DFT results

In₃AlN₃As [Pm, monoclinic], Te incorporated on the As sublattice (Te_As), on 1 of 4 sublattice sites
functional: DFT-r2SCAN
electronic DOS in a window of about ±0.4 eV centered on the Fermi energy: 0.145 states/eV per atom

Nb₂Co₇ (001) surface [C2/m, monoclinic], 11.7 Å thick
functional: HSE03
calculated Eg: 0.00 eV

CsMnInCl₆ (112̄0) surface [P312, trigonal], 9.8 Å thick
functional: r²SCAN+rVV10
remark: doubtful: it includes the strain energy of another functional's geometry
γ_surf: 0.27 J/m^2

FeRh2Al8, (001) film, about 11 Å thick (on the ordered crystal's own axes), with Ga for the outermost Al
functional: HISS
remark: doubtful
work function Φ: 4.55 eV

RbPt₂S₃ [R3̄m, rhombohedral], Co incorporated on the Pt sublattice (Co_Pt) (6-fold site), on 1 of 8 sublattice sites
functional: DFT-PBEsol
ΔE_sub: 0.67 eV

CrRh₃ [P6̄m2, hexagonal]
functional: DFT-PBEsol
E_f: -0.07 eV/atom

BaPtPdIn₂ (100) surface [P4/nmm, tetragonal], 7.1 Å thick
functional: DFT-PBEsol
remark: doubtful: the cells may differ in a second way, such as a distortion that only some of them made, so their differences needn't come from the stated change
electronic DOS in a window of about ±0.2 eV centered on the Fermi energy: 0.439 states/eV per atom

CaNbIr2Al [I-4m2]
functional: SevenNet-0 (machine-learned potential)
C44: 42.72 GPa
Hill-averaged Poisson ratio: 0.379
speed of sound (longitudinal, polycrystalline): 4.373 km s⁻¹
transverse elastic wave velocity in the polycrystal: 1.930 km s⁻¹
θD from the mean sound velocity: 240.5 K